DFT results

Fe$_3$PbSn (R-3m, #166) (strained +1.8% in shear between [0001] and [1-100]) was studied in PBE, where its mean nearest-neighbour distance equals 2.614 Å, its shortest center-to-vertex distance in the Fe coordination polyhedron equals 2.519 Å and its maximum first-shell bond length around iron equals 2.888 Å.
ordered Sn$_{0.5}$Ge$_{0.5}$O$_2$ (Cmmm, #65) (strained +2.25% in shear between [010] and [001]) was studied in PBE, where its mean nearest-neighbour distance equals 1.945 Å, its shortest center-to-vertex distance in the O coordination polyhedron equals 1.909 Å and its maximum first-shell bond length around oxygen equals 2.108 Å.
ordered GaP$_{0.5}$Sb$_{0.5}$ (P-4m2, #115) (+3% biaxial strain in (001), no Poisson relaxation) was studied in PBEsol, where its mean nearest-neighbour distance equals 2.512 Å, its shortest center-to-vertex distance in the Ga coordination polyhedron equals 2.470 Å and its maximum first-shell bond length around gallium equals 2.638 Å.
Within PBEsol, B20 cobalt monosilicide (P2$_1$3, #198) (-3% [001] uniaxial strain, lateral dimensions fixed) is found to have a mean nearest-neighbour distance of 2.270 Å, a shortest center-to-vertex distance in the Si coordination polyhedron of 2.270 Å and a maximum first-shell bond length around silicon of 2.719 Å.
Within LDA, Hg$_3$S$_2$Se (P3m1, #156) (at the lattice parameters of Cd$_3$S$_2$Se) is found to have a mean nearest-neighbour distance of 2.505 Å and a mean distance between the mercury site and the 4 closest atoms of 2.526 Å.
CsKPdF6 (F-43m) (on the lattice of CsKNiF6) was studied in PBEsol, where its mean nearest-neighbour distance equals 2.169 Å and its mean distance between the palladium site and the 6 closest atoms equals 1.924 Å.
AlTaO4 (Cmc21) (+4.5% shear strain between [001] and [010]) was studied in r²SCAN, where its mean nearest-neighbour distance equals 1.835 Å, its shortest center-to-vertex distance in the Al coordination polyhedron equals 1.781 Å and its maximum first-shell bond length around aluminum equals 1.965 Å.
A sheet of InGaSe2 (+0.75% biaxial strain in its plane) was studied in PBE, where its mean nearest-neighbour distance equals 2.599 Å, its z$_{max}$ − z$_{min}$ of the atomic positions equals 5.097 Å, its shortest center-to-vertex distance in the Ga coordination polyhedron equals 2.551 Å and its maximum first-shell bond length around gallium equals 2.646 Å.
Within LDA, WCu (Cmme) (on the lattice of WAg) is found to have a mean nearest-neighbour distance of 2.694 Å and a mean distance between the copper site and the 14 closest atoms of 2.923 Å.
Sn$_2$GeTe$_3$ (P-3m1, #164) (strained +2.4% in shear between [1-100] and [0001]) was studied in PBEsol, where its mean nearest-neighbour distance equals 3.018 Å, its shortest center-to-vertex distance in the Ge coordination polyhedron equals 2.948 Å and its maximum first-shell bond length around germanium equals 2.992 Å.
Hf$_2$ZrNbO$_8$ (P-4m2, #115) (+2.4% biaxial strain in (001), no Poisson relaxation) was studied in PBEsol, where its mean nearest-neighbour distance equals 2.078 Å, its shortest center-to-vertex distance in the Zr coordination polyhedron equals 2.090 Å and its maximum first-shell bond length around zirconium equals 2.090 Å.
Within r²SCAN, rock salt germanium carbide (Fm-3m, #225) (+3% biaxial strain in (001), no Poisson relaxation) is found to have a mean nearest-neighbour distance of 2.174 Å, a shortest center-to-vertex distance in the C coordination polyhedron of 2.174 Å and a maximum first-shell bond length around carbon of 2.239 Å.
Within PBEsol, ordered InGa$_{0.5}$Al$_{0.5}$O$_3$ (Cm, #8) (+4.5% biaxial strain in (001), no Poisson relaxation) is found to have a mean nearest-neighbour distance of 1.985 Å, a shortest center-to-vertex distance in the In coordination polyhedron of 2.051 Å and a maximum first-shell bond length around indium of 2.296 Å.
Within PBEsol, VW3CN3 (Cm) (on the lattice of TaW3CN3) is found to have a mean nearest-neighbour distance of 1.969 Å and a mean distance between the vanadium site and the 4 closest atoms of 1.962 Å.
Within PBEsol, InAlO$_3$ (R3c, #161) (+2% biaxial strain in (0001), no Poisson relaxation) is found to have a mean nearest-neighbour distance of 1.962 Å, a shortest center-to-vertex distance in the In coordination polyhedron of 2.134 Å and a maximum first-shell bond length around indium of 2.297 Å.
AsI3 (R-3) (+1.6% uniaxial strain along [1-100], other dimensions held) was studied in r2SCAN+D3(BJ), where its mean nearest-neighbour distance equals 2.662 Å.